Simulation summary

monoclinic SrBO4Cl [Cm] | r2SCAN meta-GGA | ρ: 2.96 g cm⁻³ | E_compound − E_competing phases: 390 meV per atom | cohesive energy of the solid: 4.65 eV atom⁻¹
Y3GeC [Pm-3m] | r2SCAN+rVV10 | ρ: 5.29 g cm⁻³ | E_compound − E_competing phases: 47 meV per atom | cohesive energy of the solid: 5.64 eV atom⁻¹ | N(EF): 0.43 per eV per atom
cubic SnInRh [F-43m] | r2SCAN meta-GGA | mean atomic volume: 21.0 Å^3/atom
BaSi [Cmcm] | phonons alone in r2SCAN, at 300 K | electronic mean free path ℓ at T = 300 K calculated with r²SCAN: 11.2 nm